{"compound": "Na6LaSb3(1 0 1) surface", "space_group": "Immm", "method": "r²SCAN", "ionization potential [eV]": 3.0}
{"compound": "MnGe2O6(1 1 0) surface", "space_group": "P4_2/mnm", "method": "r²SCAN", "ionization potential [eV]": 7.8}
{"compound": "beta-beryllium diiodide(1 0 1) surface", "method": "r2SCAN+rVV10", "ionization potential [eV]": 5.6}
{"compound": "Ca2Mg(CO3)3", "space_group": "C2", "system": "(30-1) surface", "method": "r²SCAN", "ionization potential [eV]": 6.4}